DFT results

TASK on r2SCAN geometries run on InP (F-43m) with C on 3.12% of the In sites (6.1×10²⁰ cm⁻³), periodic array of neutral dopants, at the undoped r2SCAN+rVV10 lattice, site symmetry 3m, no spin-orbit coupling (remark: not checked against measurements; another form is close in energy, and other methods may prefer it) finished: computed mean energy of the majority-spin C p level in the gap (above the valence band edge) = 0.37 eV, computed bottom of the majority-spin C p level in the gap (above the valence band edge) = 0.31 eV, computed top of the majority-spin C p level in the gap (above the valence band edge) = 0.39 eV, occupancy f of the majority-spin gap level with C p character = 100 %, share on C of the majority-spin C p level in the gap = 28 %